DFT results

LiBiF4 (I41/a), (100) surface
functional: r2SCAN+rVV10
surface formation energy: 0.6 J/m^2